1. monoclinic CoInGaO$_{4}$ (space group No. 10): hybrid DFT (HSE06) net moment 0.00 μB per atom
2. monoclinic BiMg$_{2}$ScMo$_{6}$O$_{24}$ (space group No. 4): DFT (r2SCAN) net moment 0.00 μB per atom
3. hexagonal Ge$_{2}$NbN$_{4}$ (space group No. 194): DFT (r2SCAN) (remark: the magnetic order is undecided) net moment 0.13 μB per atom
4. orthorhombic BaCaNF (space group No. 59): hybrid DFT (HSE06) net moment 0.00 μB per atom
5. antiperovskite Sc$_{3}$InN (space group No. 221): DFT (r2SCAN) net moment 0.00 μB per atom
6. Ge2Se3S (space group P2): DFT (r2SCAN) net moment 0.00 μB per atom
7. monoclinic OsPt$_{2}$Sb$_{2}$As$_{2}$Te$_{2}$ (space group No. 4): r2SCAN+rVV10 net moment 0.00 μB per atom
8. Cs(H2S)(SeH) (space group P21/m): hybrid DFT (HSE06) net moment 0.00 μB per atom
9. RhO2 (space group Pa-3): DFT (r2SCAN) net moment 0.26 μB per atom
10. K6YZr4Se10 (space group P-1): r2SCAN+rVV10 net moment 0.00 μB per atom
11. cubic calcium uranate (space group No. 227): DFT (r2SCAN) net moment 0.00 μB per atom
12. tetragonal Mn$_{4}$GeSb (space group No. 99): DFT (r2SCAN) net moment 0.00 μB per atom
13. trigonal Hf$_{9}$GeTe$_{17}$ (space group No. 156): DFT (r2SCAN) net moment 0.00 μB per atom
14. orthorhombic Cs$_{2}$CaO$_{2}$ (space group No. 72): r2SCAN+rVV10 net moment 0.00 μB per atom
15. orthorhombic ordered PbSe$_{0.5}$S$_{0.5}$ (space group No. 38): r2SCAN+rVV10 net moment 0.00 μB per atom
16. triclinic Cu$_{3}$Ag$_{17}$ (space group No. 1): r2SCAN+rVV10 net moment 0.00 μB per atom